DFT results

HfPd (space group Pmma) was studied in vdW-DF-cx, where its density of states within about 0.2 eV of the Fermi energy equals 0.981 states/eV per atom and its mean Fermi velocity ⟨vF⟩ equals 4.024 10⁵ m/s.